Calculated properties

Formula  Symmetry  Method  Remark  E − E(P63/mmc) [meV per atom]
HgTe  F-43m  RPA@r2SCAN  doubtful: it includes the strain energy of another functional's geometry  -158.8